First-principles data

[r2SCAN] NbAsO4 in P-1: bulk/shear modulus ratio = 1.17, speed of sound (longitudinal) = 4.52 km/s, transverse acoustic velocity = 2.86 km/s, average elastic wave velocity v_m = 3.14 km/s, Debye temperature θ_D = 390 K, minimal lattice thermal conductivity (k_min) = 0.99 W/mK
[r2SCAN] ordered Mg0.25Zn0.75S in Pm: bulk/shear modulus ratio = 2.43, speed of sound (longitudinal) = 5.62 km/s, transverse acoustic velocity = 2.90 km/s, average elastic wave velocity v_m = 3.25 km/s, Debye temperature θ_D = 354 K, minimal lattice thermal conductivity (k_min) = 0.85 W/mK
[r²SCAN+rVV10] Zn(NO3)2·2H2O in P21/c: bulk/shear modulus ratio = 1.71, speed of sound (longitudinal) = 4.58 km/s, transverse acoustic velocity = 2.62 km/s, average elastic wave velocity v_m = 2.91 km/s, Debye temperature θ_D = 413 K, minimal lattice thermal conductivity (k_min) = 1.2 W/mK
[r2SCAN] TiIr4Zn2Ge in P4/mmm (remark: metallic, and in good metals electrons carry most of the heat): bulk/shear modulus ratio = 4.51, speed of sound (longitudinal) = 4.55 km/s, transverse acoustic velocity = 1.88 km/s, average elastic wave velocity v_m = 2.13 km/s, Debye temperature θ_D = 264 K, minimal lattice thermal conductivity (k_min) = 0.80 W/mK